* half-reaction [VOCl(H2O)4]⁺(aq) + H⁺(aq) + e⁻ → [VCl(OH)(H2O)4]⁺(aq): PBE0-D3(BJ)/SMD//B3LYP-D4 with 12 explicit outer waters (remark: the method's mean absolute error on like measurements is 0.19 V) standard reduction potential vs SHE 0.70 V